Computed values

DD-r2SCANH gives Ba3Dy2P4S16 (space group Pbcn) (on the r2SCAN structure) (remark: 4f levels left out) a calculated energy band gap of 4.08 eV.
r2SCANh gives La2MgTiO6 (space group P21/c) (using the r²SCAN-relaxed structure) a calculated energy band gap of 4.61 eV.